Within DFT (r2SCAN), Sb2SiO5 in Cmc2_1 is found to have a CBM effective mass of 0.52 m_e.